First-principles data

Task: estimate the r²SCAN result for Ti14Sn4TaMoO40 (#2).
Answer: computed band-gap energy 0.3 eV